{"formula": "intermetallic FeIr", "sg": "Pnma", "xc": "r2SCAN", "average Fe Bader charge [e]": 0.67, "average Ir Bader charge [e]": -0.67}